Relaxed structures from a DFT study of Si2H6 adsorbed on a free monolayer of h-BN

They can include metastable forms and reference structures, such as a clean host or a free molecule. Learned potentials proposed many of the starting structures, and made any amorphous part.

A slab (B25H6N25Si2), relaxed in r2SCAN+rVV10 with the first atom held:
58
Lattice="12.5026 0 0 -6.2513 10.8276 0 0 0 21" pbc="T T F"
B 0 1.444 5.028
N 1.25 0.722 5.03
N 3.751 0.722 5.02
N 6.252 0.722 5.013
N 8.752 0.722 5.016
N 11.252 0.722 5.025
B 2.501 1.444 5.027
B 5.001 1.444 5.018
B 7.502 1.444 5.014
B 10.002 1.444 5.014
N 0 2.888 5.022
N 2.5 2.888 5.027
N 5.001 2.888 5.021
N 7.502 2.888 5.013
N 10.002 2.887 5
B -1.25 3.609 5.004
B 1.25 3.61 5.022
B 3.751 3.609 5.024
B 6.252 3.609 5.017
B 8.752 3.609 5.004
N -1.25 5.053 4.992
N 1.25 5.053 5.011
N 3.751 5.053 5.023
N 6.252 5.053 5.017
N 8.752 5.053 4.998
B -2.501 5.775 4.987
B 0.001 5.775 5
B 2.501 5.775 5.018
B 5.001 5.775 5.021
B 7.501 5.775 5.008
N -2.5 7.218 4.985
N 0 7.219 4.998
N 2.501 7.219 5.018
N 5.001 7.219 5.022
N 7.502 7.219 5.006
B -3.751 7.941 5.002
B -1.25 7.941 4.991
B 1.251 7.941 5.01
B 3.751 7.941 5.022
B 6.252 7.941 5.019
N -3.75 9.384 5.014
N -1.25 9.384 4.994
N 1.25 9.384 5.012
N 3.751 9.384 5.023
N 6.252 9.384 5.025
B -5.001 10.106 5.025
B -2.5 10.106 5.009
B 0 10.106 5.006
B 2.501 10.106 5.018
B 5.001 10.106 5.026
H -2.287 4.067 7.761
H -1.526 8.123 7.78
H -0.073 5.003 8.005
H -3.739 7.168 7.959
Si -2.373 7.171 8.545
Si -1.454 5.007 8.553
H -2.468 7.666 9.943
H -1.401 4.508 9.952

A slab (B25H6N25Si2), relaxed in r2SCAN+rVV10 with the first atom held:
58
Lattice="12.5026 0 0 -6.2513 10.8276 0 0 0 21" pbc="T T F"
B 0 1.444 5.028
N 1.25 0.722 5.03
N 3.751 0.722 5.02
N 11.253 0.722 5.044
B 2.501 1.443 5.027
B 5.001 1.444 5.042
N 0 2.887 5.019
N 2.5 2.887 5.035
B -1.25 3.609 5.04
B 1.25 3.61 5.027
B 3.751 3.61 5.044
N 1.251 5.053 5.034
N 3.751 5.053 5.043
B 0 5.775 5.048
B 2.501 5.775 5.045
B -5.001 10.106 5.047
B -2.5 10.106 5.041
N 6.252 0.722 5.053
N 8.752 0.722 5.059
B 7.502 1.444 5.059
B 10.002 1.444 5.051
N 5.001 2.887 5.053
N 7.502 2.887 5.062
N 10.002 2.887 5.051
B 6.252 3.609 5.061
B 8.752 3.609 5.061
N -1.25 5.053 5.051
N 6.252 5.053 5.064
N 8.752 5.053 5.065
B -2.5 5.775 5.061
B 5.001 5.775 5.058
B 7.502 5.775 5.067
N -2.5 7.219 5.063
N 0 7.218 5.057
N 2.501 7.218 5.056
N 5.001 7.218 5.062
N 7.502 7.219 5.066
B -3.75 7.94 5.062
B -1.25 7.94 5.059
B 1.251 7.94 5.058
B 3.751 7.94 5.06
B 6.252 7.94 5.063
N -3.75 9.384 5.051
N -1.25 9.384 5.053
N 1.251 9.384 5.06
N 3.751 9.384 5.061
N 6.252 9.384 5.057
B 0 10.106 5.055
B 2.501 10.106 5.06
B 5.001 10.106 5.054
H 2.899 0.609 7.745
H 0.704 3.596 7.873
H 3.027 4.261 7.927
Si 1.964 3.523 8.657
Si 2.584 1.3 9.021
H 1.48 0.568 9.694
H 3.785 1.247 9.892
H 1.741 4.193 9.964

A slab (B25H6N25Si2), relaxed in r2SCAN+rVV10 with the first atom held:
58
Lattice="12.5026 0 0 -6.2513 10.8276 0 0 0 21" pbc="T T F"
B 0 1.444 5.028
N 1.25 0.722 5.033
N 3.751 0.722 5.024
N 6.251 0.722 5.012
N 8.752 0.722 5.002
N 11.252 0.722 5.03
B 2.5 1.444 5.026
B 5.001 1.444 5.017
B 7.501 1.444 5.003
B 10.002 1.443 5.014
N 0 2.887 5.009
N 2.5 2.887 5.02
N 5.001 2.887 5.015
N 7.501 2.887 4.998
N 10.002 2.888 5.01
B -1.25 3.61 5.002
B 1.25 3.609 5.014
B 3.751 3.609 5.018
B 6.251 3.609 5.008
B 8.751 3.61 4.999
N -1.25 5.053 4.991
N 1.25 5.053 5.012
N 3.75 5.053 5.019
N 6.251 5.053 5.012
N 8.751 5.053 4.995
B -2.501 5.774 4.999
B 0 5.774 5.005
B 2.5 5.775 5.018
B 5.001 5.775 5.019
B 7.501 5.775 5.008
N -2.501 7.218 5.012
N 0 7.218 5.012
N 2.5 7.218 5.019
N 5.001 7.218 5.024
N 7.501 7.218 5.018
B -3.751 7.94 5.019
B -1.25 7.94 5.015
B 1.25 7.94 5.017
B 3.75 7.94 5.023
B 6.251 7.94 5.025
N -3.751 9.384 5.026
N -1.25 9.384 5.019
N 1.25 9.384 5.015
N 3.751 9.384 5.024
N 6.251 9.384 5.03
B -5.001 10.106 5.031
B -2.501 10.106 5.023
B 0 10.106 5.016
B 2.5 10.106 5.014
B 5.001 10.105 5.029
H 8.339 1.811 7.725
H -0.864 3.499 7.858
H -2.643 5.13 7.937
Si -2.019 3.988 8.654
Si 8.929 2.279 9.005
H 9.586 1.125 9.671
H 7.831 2.765 9.878
H -1.512 4.477 9.962
